Simulation summary

formula, symmetry, system, theory, electron affinity (EA) [eV], lab value
diaspore (HAlO2), -, "(010) surface, 4.3 Å film", PBEsol, 4.61, -
AlN, -, "(110) film, about 11 Å thick, with B for the outermost Al", PBE, 5.40, -
orthorhombic tridymite (SiO2), C2221, "(110) surface, 4.4 Å film", LDA, 3.12, SiO2 (phase not stated): electron affinity 0.9 eV
rutile TiO2, -, "(110) surface, 13.0 Å film", PBEsol, 5.37, "TiO2 (rutile, P42/mnm): electron affinity 4 eV"